DFT results

r²SCAN+U+rVV10 gives orthorhombic MnBr2Cl (Pnna, orthorhombic) a maximum ρλ over the transport axes of 175 ×10⁻¹⁶ Ω m² and a charge-current spin polarization Pj of 100 %.

r2SCAN gives rhombohedral Hf5S8 (R-3m, rhombohedral) a maximum ρλ over the transport axes of 24.4 ×10⁻¹⁶ Ω m².

r²SCAN+rVV10 predicts that orthorhombic SnSr2GeTe5 (Cmc2_1, orthorhombic) has a maximum ρλ over the transport axes of 326 ×10⁻¹⁶ Ω m².

r2SCAN predicts that monoclinic Rh3SrP3 (C2/m, monoclinic) has a maximum ρλ over the transport axes of 46.0 ×10⁻¹⁶ Ω m².

r2SCAN gives rhombohedral SnTi4S8 (R-3m, rhombohedral) a maximum ρλ over the transport axes of 193 ×10⁻¹⁶ Ω m² and a charge-current spin polarization Pj of 19 %.

r2SCAN gives Mn2PtAl (I-4m2) a maximum ρλ over the transport axes of 32.5 ×10⁻¹⁶ Ω m².

r2SCAN predicts that hexagonal Cu3Fe (P-6m2, hexagonal) has a maximum ρλ over the transport axes of 10.6 ×10⁻¹⁶ Ω m² and a charge-current spin polarization Pj of 56 %.

r2SCAN gives CaPd5Sn (P4/mmm) a maximum ρλ over the transport axes of 18.5 ×10⁻¹⁶ Ω m².

r2SCAN gives tetragonal IrNiTi4 (P4/mmm, tetragonal) a maximum ρλ over the transport axes of 25.5 ×10⁻¹⁶ Ω m².

r2SCAN predicts that tetragonal InAu4Ba5 (P4/mmm, tetragonal) has a maximum ρλ over the transport axes of 27.5 ×10⁻¹⁶ Ω m².

r2SCAN gives tetragonal ZnPd5Mg2Si2 (P4/mbm, tetragonal) a maximum ρλ over the transport axes of 18.4 ×10⁻¹⁶ Ω m².

r2SCAN gives hexagonal Hg3Li (P6_3/mmc, hexagonal) a maximum ρλ over the transport axes of 16.0 ×10⁻¹⁶ Ω m².

r2SCAN predicts that tetragonal InCo5Ti4 (P4/mmm, tetragonal) has a maximum ρλ over the transport axes of 33.8 ×10⁻¹⁶ Ω m² and a charge-current spin polarization Pj of 65 %.

r2SCAN gives tetragonal In7Pt2Ca (I4/mmm, tetragonal) a maximum ρλ over the transport axes of 20.3 ×10⁻¹⁶ Ω m².

r2SCAN predicts that Zr2CoRu5B2 (P4/mbm) has a maximum ρλ over the transport axes of 25.4 ×10⁻¹⁶ Ω m² and a charge-current spin polarization Pj of 30 %.

r2SCAN predicts that Ce3Ni2Sn7 (Cmmm) has a maximum ρλ over the transport axes of 60.2 ×10⁻¹⁶ Ω m² and a charge-current spin polarization Pj of -17 %.

r2SCAN predicts that tetragonal InSc5Si2 (I4/mcm, tetragonal) has a maximum ρλ over the transport axes of 44.1 ×10⁻¹⁶ Ω m² and a charge-current spin polarization Pj of -12 %.

r²SCAN+rVV10 predicts that NiBi3Te (P21/m) has a maximum ρλ over the transport axes of 68.0 ×10⁻¹⁶ Ω m².

r2SCAN gives trigonal Pt4Pd7Ni (P-3m1, trigonal) a maximum ρλ over the transport axes of 16.8 ×10⁻¹⁶ Ω m² and a charge-current spin polarization Pj of -4 %.

r2SCAN gives orthorhombic Ga3ZnAg4 (Immm, orthorhombic) a maximum ρλ over the transport axes of 13.3 ×10⁻¹⁶ Ω m².

r2SCAN predicts that tetragonal RuBaSi (P4/nmm, tetragonal) has a maximum ρλ over the transport axes of 67.7 ×10⁻¹⁶ Ω m².

r2SCAN gives monoclinic Al5Ag3 (C2/m, monoclinic) a maximum ρλ over the transport axes of 13.2 ×10⁻¹⁶ Ω m².

r2SCAN gives trigonal AlZnB (P-3m1, trigonal) a maximum ρλ over the transport axes of 18.1 ×10⁻¹⁶ Ω m².

r2SCAN gives hexagonal CuRhLa (P-6m2, hexagonal) a maximum ρλ over the transport axes of 26.7 ×10⁻¹⁶ Ω m².